First-principles data

compound & symmetry & theory & remark & result \\
\hline
V$_2$SiSe$_5$ & P$\bar{1}$, triclinic & r2SCAN+rVV10 & the magnetic order is undecided & maximum local magnetic moment 2.06 Bohr magnetons; magnetisation μ$_{0M}$ 0.25 T; min(E$_{non}$-FM) − E$_{FM}$ 0.0 meV per magnetic atom \\
IrTa2O7 & Pnna & r2SCAN+rVV10 & - & maximum local magnetic moment 0.32 Bohr magnetons; magnetisation μ$_{0M}$ 0.00 T; min(E$_{non}$-FM) − E$_{FM}$ -29 meV per magnetic atom \\
PtNi$_5$O$_8$ & Immm, orthorhombic & r2SCAN+U & - & maximum local magnetic moment 1.68 Bohr magnetons; magnetisation μ$_{0M}$ 0.00 T; min(E$_{non}$-FM) − E$_{FM}$ -93 meV per magnetic atom \\
MnF$_6$ & P$\bar{1}$, triclinic & r2SCAN+U+rVV10 & - & maximum local magnetic moment 1.80 Bohr magnetons; magnetisation μ$_{0M}$ 0.14 T; min(E$_{non}$-FM) − E$_{FM}$ 8 meV per magnetic atom \\
VCr$_4$CuS$_8$ & Pmma, orthorhombic & r2SCAN & - & maximum local magnetic moment 2.85 Bohr magnetons; magnetisation μ$_{0M}$ 0.66 T; min(E$_{non}$-FM) − E$_{FM}$ 15 meV per magnetic atom \\
Ti3Fe3GaSi2 & P-62m & r2SCAN & - & maximum local magnetic moment 2.24 Bohr magnetons; magnetisation μ$_{0M}$ 0.00 T; abs(P(E$_F$)) 0.00 %; min(E$_{non}$-FM) − E$_{FM}$ -106 meV per magnetic atom \\
Nb3Mn3GeSiB & P-6 & r2SCAN & - & maximum local magnetic moment 2.86 Bohr magnetons; magnetisation μ$_{0M}$ 0.00 T; abs(P(E$_F$)) 0.00 %; min(E$_{non}$-FM) − E$_{FM}$ -49 meV per magnetic atom \\
Ti$_9$ScTe$_{12}$ & C2/m, monoclinic & PBEsol & the magnetic order is undecided & maximum local magnetic moment 0.73 Bohr magnetons; magnetisation μ$_{0M}$ 0.00 T; abs(P(E$_F$)) 0.00 %; min(E$_{non}$-FM) − E$_{FM}$ -2 meV per magnetic atom \\
AgCoGe & I4/mmm, tetragonal & r2SCAN & the magnetic order is undecided & maximum local magnetic moment 1.51 Bohr magnetons; magnetisation μ$_{0M}$ 0.00 T; abs(P(E$_F$)) 0.00 %; min(E$_{non}$-FM) − E$_{FM}$ -2 meV per magnetic atom \\
WAg$_2$CaS$_4$ & Imma, orthorhombic & r2SCAN & - & maximum local magnetic moment 0.96 Bohr magnetons; magnetisation μ$_{0M}$ 0.00 T; abs(P(E$_F$)) 0.00 %; min(E$_{non}$-FM) − E$_{FM}$ -34 meV per magnetic atom \\
FeNa$_2$I$_4$ & Amm2, orthorhombic & r2SCAN+U+rVV10 & - & maximum local magnetic moment 3.60 Bohr magnetons; magnetisation μ$_{0M}$ 0.00 T; min(E$_{non}$-FM) − E$_{FM}$ -14 meV per magnetic atom \\
Sn$_2$Mn$_2$O$_5$ & P2$_1$/c, monoclinic & r2SCAN+U+rVV10 & - & maximum local magnetic moment 4.08 Bohr magnetons; magnetisation μ$_{0M}$ 0.00 T; min(E$_{non}$-FM) − E$_{FM}$ -28 meV per magnetic atom \\
VIrBi$_2$Te$_6$ & R3, rhombohedral & r2SCAN+rVV10 & - & maximum local magnetic moment 2.15 Bohr magnetons; magnetisation μ$_{0M}$ 0.08 T; abs(P(E$_F$)) 98 %; min(E$_{non}$-FM) − E$_{FM}$ 55 meV per magnetic atom \\
Mg$_2$ScSi$_2$ & P2$_1$/m, monoclinic & r2SCAN & - & maximum local magnetic moment 0.11 Bohr magnetons; magnetisation μ$_{0M}$ 0.01 T; abs(P(E$_F$)) 1 % \\
In$_2$RuCo$_3$Ti$_2$ & Pn$\bar{3}$m, cubic & r2SCAN & - & maximum local magnetic moment 1.34 Bohr magnetons; magnetisation μ$_{0M}$ 0.00 T; abs(P(E$_F$)) 0.00 %; min(E$_{non}$-FM) − E$_{FM}$ -68 meV per magnetic atom \\
MoNbSr$_2$O$_6$ & I4/m, tetragonal & HSE06 & - & maximum local magnetic moment 1.51 Bohr magnetons; magnetisation μ$_{0M}$ 0.00 T; min(E$_{non}$-FM) − E$_{FM}$ -104 meV per magnetic atom \\
Mn2Au3Si & Fd-3m & r2SCAN & - & maximum local magnetic moment 3.53 Bohr magnetons; magnetisation μ$_{0M}$ 0.00 T; abs(P(E$_F$)) 0.00 %; min(E$_{non}$-FM) − E$_{FM}$ -15 meV per magnetic atom \\
Nb$_2$CaS$_6$ & P1, triclinic & r2SCAN & - & maximum local magnetic moment 0.39 Bohr magnetons; magnetisation μ$_{0M}$ 0.00 T; abs(P(E$_F$)) 0.00 %; min(E$_{non}$-FM) − E$_{FM}$ -15 meV per magnetic atom \\
CuIr$_2$Ni & P4mm, tetragonal & r2SCAN & the magnetic order is undecided & maximum local magnetic moment 0.48 Bohr magnetons; magnetisation μ$_{0M}$ 0.12 T; abs(P(E$_F$)) 17 %; min(E$_{non}$-FM) − E$_{FM}$ 2 meV per magnetic atom \\
NiSiBO$_4$ & I$\bar{4}$, tetragonal & r2SCAN+U & - & maximum local magnetic moment 0.93 Bohr magnetons; magnetisation μ$_{0M}$ 0.17 T; min(E$_{non}$-FM) − E$_{FM}$ 1 meV per magnetic atom \\
CrC$_3$O$_6$ & P$\bar{1}$, triclinic & r2SCAN+U+rVV10 & the magnetic order is undecided & maximum local magnetic moment 2.37 Bohr magnetons; magnetisation μ$_{0M}$ 0.00 T; min(E$_{non}$-FM) − E$_{FM}$ -2 meV per magnetic atom \\
GaIrFe$_2$ & P4/mmm, tetragonal & r2SCAN & - & maximum local magnetic moment 2.98 Bohr magnetons; magnetisation μ$_{0M}$ 1.35 T; abs(P(E$_F$)) 60 %; min(E$_{non}$-FM) − E$_{FM}$ 5 meV per magnetic atom \\
V$_2$AlO$_4$ & I$\bar{4}$m2, tetragonal & HSE06 & - & maximum local magnetic moment 1.80 Bohr magnetons; magnetisation μ$_{0M}$ 0.00 T; min(E$_{non}$-FM) − E$_{FM}$ -216 meV per magnetic atom \\
Fe$_2$Ge & Pbcm, orthorhombic & r2SCAN & - & maximum local magnetic moment 2.79 Bohr magnetons; magnetisation μ$_{0M}$ 1.53 T; abs(P(E$_F$)) 58 %; min(E$_{non}$-FM) − E$_{FM}$ 26.1 meV per magnetic atom \\
Ni$_2$O$_3$ & R$\bar{3}$, rhombohedral & r2SCAN+U & - & maximum local magnetic moment 1.55 Bohr magnetons; magnetisation μ$_{0M}$ 0.51 T; min(E$_{non}$-FM) − E$_{FM}$ 4 meV per magnetic atom \\
RuFeCo$_2$S$_5$ & C2/m, monoclinic & r2SCAN+rVV10 & - & maximum local magnetic moment 2.65 Bohr magnetons; magnetisation μ$_{0M}$ 0.00 T; abs(P(E$_F$)) 0.00 % \\
Hf3MoAs6 & Pm & r2SCAN+rVV10 & - & maximum local magnetic moment 0.51 Bohr magnetons; magnetisation μ$_{0M}$ 0.00 T; abs(P(E$_F$)) 0.00 %; min(E$_{non}$-FM) − E$_{FM}$ -13 meV per magnetic atom \\
Cr$_2$BiO$_5$ & P2$_1$2$_1$2$_1$, orthorhombic & r2SCAN & the magnetic order is undecided & maximum local magnetic moment 2.35 Bohr magnetons; magnetisation μ$_{0M}$ 0.00 T; min(E$_{non}$-FM) − E$_{FM}$ -7 meV per magnetic atom \\
BaMnCrO6 & P1 & r2SCAN+U & the magnetic order is undecided & maximum local magnetic moment 2.63 Bohr magnetons; magnetisation μ$_{0M}$ 0.14 T; min(E$_{non}$-FM) − E$_{FM}$ -2 meV per magnetic atom \\
WNaN$_2$ & P6$_3$/mmc, hexagonal & r2SCAN & the magnetic order is undecided & maximum local magnetic moment 0.19 Bohr magnetons; magnetisation μ$_{0M}$ 0.14 T; abs(P(E$_F$)) 66 %; min(E$_{non}$-FM) − E$_{FM}$ 0.0 meV per magnetic atom \\
SnTiFeO$_6$ & P$\bar{3}$1c, trigonal & r2SCAN+U+rVV10 & - & maximum local magnetic moment 4.06 Bohr magnetons; magnetisation μ$_{0M}$ 0.12 T; abs(P(E$_F$)) 100 %; min(E$_{non}$-FM) − E$_{FM}$ -17 meV per magnetic atom \\
ScSr$_4$O$_5$ & C2/m, monoclinic & r2SCAN & the magnetic order is undecided & maximum local magnetic moment 0.01 Bohr magnetons; magnetisation μ$_{0M}$ 0.02 T; abs(P(E$_F$)) 38 % \\